Computed values

compound & symmetry & case & functional & remark & result \\
\hline
loss of NCO from PCl2(NCO) to give PCl2 in the gas phase & - & - & PBE0-D3(BJ)//ωB97X-D3(BJ) & not checked against measurements & bond dissociation energy at 0 K 3.53 eV \\
dissociation of BOC(CH3)(CHC(CH3)(O))* into acac* and B* on Rh(111) & - & acac: acetylacetonate & RPBE//rev-vdW-DF2 & a much lower path may exist & activation barrier from the adsorbed reactant 1.62 eV \\
a-In–Ga–Zn–O with cation ratio In:Ga:Zn = 2:2:1 & - & Zn atom (neighbours O at 1.95, 1.97, 1.97 and 2.02 Å; nearest metal Ga at 2.94 Å), defect-free, melt-quenched sample 7 & r2SCAN ΔSCF & not checked against measurements; a learned potential made the glass & core-level Zn 2p binding-energy shift (relative to its element's mean in the defect-free film) -0.06 eV \\
the gas-phase dissociative electron attachment e⁻ + EtCHO → CH2CH2CHO + H⁻ & - & parent molecule: propanal & ωB97M-V//ωB97X-D3(BJ) & not checked against measurements & thermochemical threshold energy at 0 K 3.54 eV \\
the gas-phase dissociative ionization e⁻ + n-C4H10 → nBu⁺ (rearranged) + H + 2 e⁻ & - & parent molecule: butane & ωB97M-V//ωB97X-D3(BJ) & - & thermochemical threshold energy at 0 K 11.23 eV \\
Si2N2O & Cmc21 & interstitial H next to interstitial H, in its lowest form at each charge & hybrid DFT (HSE06) & the pair may not be bound; not checked against measurements & transition level above the valence band top at a hydrostatic volume change of -1.5% (+2/0) 1.819 eV; transition level above the valence band top at a hydrostatic volume change of +1.5% (+2/0) 1.687 eV; transition level above the valence band top at -2% biaxial strain in the (001) plane (+2/0) 1.979 eV; transition level above the valence band top at +2% biaxial strain in the (001) plane (+2/0) 1.663 eV; transition level above the valence band top at -1% strain under uniaxial stress along [100] (+2/0) 1.764 eV; transition level above the valence band top at +1% strain under uniaxial stress along [100] (+2/0) 1.723 eV \\
the gas-phase reaction WO(OiPr)4 → WO(OH)(OiPr)3 + propene & - & - & PBE0-D3(BJ) & not checked against measurements & activation enthalpy at 298 K (one step) 218.3 kJ/mol; activation entropy at 298 K and 1 bar (one step) 3 J/(mol K) \\
low quartz (silica) & - & O_i center, N↑ − N↓ equivalent to 0 μB at q = 0 and 1 μB at q = -1 & HISS + one-dimensional multiphonon theory with HSE06 coupling & a lower electronic state was found; one vibration describes it poorly; other routes probably dominate; such values missed their lab check badly, and real capture can be far faster & direct multiphonon capture cross-section at 300 K (hole capture at charge -1) 2.8e-15 cm² \\
bare Cu2O(111) & - & ordered monolayer of the carboxylic acid C3H6O2 (R-COOH → RCOO* + H*, R = ethyl, H* on a surface anion), 4.84 molecules per nm², 3 per cell & rev-vdW-DF2 & this kind of calculation missed its lab check; a non-stoichiometric surface may be more stable; not every molecule is bonded to the surface; protons moved, so the layer isn't quite the equation's product; includes a rearrangement of the surface & monolayer thickness (from the uncoated surface's top atom to the molecules', not counting H) 4.4 Å \\
tetragonal germanium dioxide & - & Al_Ge center, minimum-energy configuration at every charge state & HSEsol & not checked against measurements & transition level above valence band (0/-1) 0.16 eV; pressure coefficient of the transition level's height above the valence band (0/-1) -3 meV/GPa; pressure coefficient of the transition level's depth below the conduction band (0/-1) 55 meV/GPa \\
a-In–Ga–Zn–O with cation ratio In:Ga:Zn = 1:2:1 & - & O atom (bonded to 1 In and 2 Ga; 1.60 Å from the defect) at interstitial H (charge -1; as a hydroxyl; nearest metals Ga at 2.3 Å, In at 2.5 Å, Ga at 2.6 Å, In at 2.8 Å and Ga at 2.9 Å) & HSE06 on r2SCAN geometries & such values missed their lab check; a learned potential made the glass; it may ionize in a larger cell; metals trap two of the electrons, and in HSE06 such forms are almost never as stable as charge +1; includes a lasting rearrangement of the glass & quadrupole coupling C_Q of ¹⁷O 4.76 MHz \\
amorphous Ga2O3 & - & Ga atom (neighbours O at 1.88, 1.90, 1.92 and 2.29 Å; nearest metal Ga at 2.63 Å; 2.8 Å from the defect) with the most spin in its sphere at an O vacancy holding one H (charge 0; as H on metal; the missing O was bonded to 3 Ga; nearest metals Ga at 1.7 Å, Ga at 1.9 Å, Ga at 2.1 Å, Ga at 2.8 Å and Ga at 3.1 Å) & DFT (r2SCAN) & a learned potential made the glass; this form is never the stable one in HSE06 & net s spin on the atom (in its PAW sphere) 0.122 electrons; net p spin on the atom (in its PAW sphere) 0.075 electrons; net d spin on the atom (in its PAW sphere) 0.012 electrons \\
amorphous In-Ga-Zn oxide (In:Ga:Zn = 4:2:3) & - & O atom (neighbours Ga at 1.94 Å (which has 5 O), Ga at 2.00 Å (5 O), In at 2.18 Å (5 O), In at 2.22 Å (6 O)), defect-free, quenched sample 1, 1 eV broadening, energy scale calibrated to ZnO's measured peak & r2SCAN with a full core hole & not checked against measurements; a learned potential made the glass & peak cross-section of the O K-edge absorption (1st of 4 peaks) 0.87 Mb; peak cross-section of the O K-edge absorption (2nd of 4 peaks) 0.84 Mb; peak cross-section of the O K-edge absorption (3rd of 4 peaks) 0.86 Mb; peak cross-section of the O K-edge absorption (4th of 4 peaks) 0.35 Mb \\
diffusion of the Si vacancy along the metastable form of the coincidence interface of Si-terminated NiSi2(111) with N-terminated TiN(111) & - & 7:12 coincidence cell, rotation angle 10.9°, TiN strained by -2.8% and -2.8% & RPBE & the same calculation in r2SCAN missed its lab check; an idealized interface; the clean interface may be only metastable & segregation energy from the same defect in bulk NiSi2 (negative if bound) -0.24 eV \\
β1-NiZn & #123 & - & rev-vdW-DF2 & not checked against measurements & harmonic enthalpy of formation at 298 K -0.260 eV/atom \\
the aqueous cleavage of the Si-N bond of Si(OH)3-N(SiH3)2 (a cluster model of silicon nitride) by HF with H3PO4 & - & 3 further explicit waters, etchant at 1 mol/L, its parts already together, associative path & r2SCAN-D4/SMD//B3LYP-D4 & this method missed its lab check; ωB97M-V's Si-N barriers are far below those from measured etch rates & Gibbs energy barrier at 25 °C (largest rise from the reactants or any minimum reached first) 51.1 kJ/mol; log10 of the Eyring rate per bond in s⁻¹ (25 °C, 1 mol/L of preassociated etchant) 3.8 \\
rutile TiO2 with 2 Al for Ti and 1 O vacancy in 8 formula units & - & lowest arrangement found, (101) film at 0% biaxial strain, space group Cm, the ideal rutile cell's axes & r2SCAN+rVV10 & not checked against measurements; undoped rutile TiO2 comes out much too soft; includes local shifts around the defects & mean polar displacement of Ti along a 0.038 Å; mean polar displacement of Ti along b 0.038 Å; mean polar displacement of Ti along c 0.042 Å; ionic polarization from formal charges 12.4 μC/cm² \\
an adlayer of CH3C on N/Ti-terminated TiN(100) & - & 1.07 nm² cell & RPBE//rev-vdW-DF2 & not checked against measurements & mean formation energy per adsorbate (0.9 per nm², against CH4(g) and H2(g)) 3.68 eV; mean formation energy per adsorbate (1.9 per nm², against CH4(g) and H2(g)) 3.69 eV; mean formation energy per adsorbate (3.7 per nm², against CH4(g) and H2(g)) 3.73 eV; mean formation energy per adsorbate (4.7 per nm², against CH4(g) and H2(g)) 3.77 eV; mean formation energy per adsorbate (5.6 per nm², against CH4(g) and H2(g)) 3.79 eV; mean formation energy per adsorbate (6.5 per nm², against CH4(g) and H2(g)) 3.87 eV \\
single Ag-for-Sc substitution 2.6 Å under the mixed Al–Sc termination of Al3Sc(111) & - & - & r2SCAN+rVV10 on rescaled rev-vdW-DF2 geometries & the same calculation in rev-vdW-DF2 missed its lab check on pure metals & substitution energy (Ag taken from solid Ag, Sc returned to solid Sc) 2.35 eV; segregation energy (from the like site 4.9 Å deep, negative if this site is favored) -0.62 eV \\
tetragonal zirconia & - & Pt_i center & hybrid DFT (HSE06) & a further charge may be stable; a lower state may be missing; this method missed its lab check & highest stable charge 5 e; lowest stable charge 0.00 e \\
ruthenium aluminide & #221 & chlorine trapped by the ruthenium vacancy, Cl coordinated by 8 Al and 3 Ru, vacancy formation energy included, Cl referenced to Cl2 gas and removed Ru to elemental Ru & RPBE on rescaled r2SCAN geometries & not checked against measurements & solution energy (without zero-point energy) 3.11 eV; solution energy (with zero-point energy from r2SCAN) 3.12 eV \\
wurtzite GaN with Li on 12.5% of the cation sites and Ta on 12.5% of the cation sites & - & stress-free, one quasi-random Ga36Li6Ta6N48 cell & r2SCAN+rVV10 & not checked against measurements; functionals disagree widely & electromechanical coupling kt² 0.1 % \\
gas-phase reaction As(OH)2 → As(OH) + OH & - & - & CCSD(T)//PBE0-D3(BJ) & not checked against measurements & bond dissociation enthalpy at 298 K 339.7 kJ/mol \\
VF5 & Pnma & - & RPBE//rev-vdW-DF2 & not checked against measurements; has imaginary modes & harmonic enthalpy of formation at 298 K (from solid V and F2 gas at 1 bar) -2.612 eV/atom \\